Calculated properties

* LiAgCu [Imm2, no. 44], in the AuAgCu lattice: SOGGA (remark: doubtful) mean magnitude of the group velocity on the Fermi surface 8.956 10⁵ m/s
* In2SbS [P4/mmm]: PBEsol (remark: doubtful) mean magnitude of the group velocity on the Fermi surface 9.446 10⁵ m/s
* Ti2Rh [I4/mmm, no. 139], under biaxial strain of -3.6% in the (001) plane: PBEsol mean magnitude of the group velocity on the Fermi surface 4.631 10⁵ m/s, strain energy Es 36.67 meV/atom, average in-plane stress (σxx + σyy)/2 (tensile > 0) -10.85 GPa
* ordered Ta0.5Nb0.5Au [P4/mmm, no. 123], in the TaNbPd2 lattice: HSE12s (remark: doubtful) mean magnitude of the group velocity on the Fermi surface 5.272 10⁵ m/s